Calculated properties

tetragonal Pb4 Sn1 Te5 (space group I4/mmm, #139) by MACE-MPA-0 (machine-learned potential) → V/N 34.9 Å3/atom
Hf3Ti2In3 (space group P63/mcm) by PBEsol → V/N 20.1 Å3/atom
SrMnSb2 (space group P4/nmm) by PBEsol (remark: not the ground state) → V/N 26.1 Å3/atom
monoclinic Ba4 I5 P1 (space group C2/m, #12) by r2SCAN → V/N 48.6 Å3/atom
Nb2Al3Pt3 (space group Pmmn) by PET-OMAD-S (machine-learned potential) → V/N 15.5 Å3/atom
orthorhombic B2 Co3 Mn1 (space group Fmm2, #42) by r2SCAN → V/N 8.9 Å3/atom
Lu2Ni2In (space group P4/mbm) by r2SCAN → V/N 18.6 Å3/atom
Co3Ni3Cu10 (space group Cmmm) by r2SCAN → V/N 11.3 Å3/atom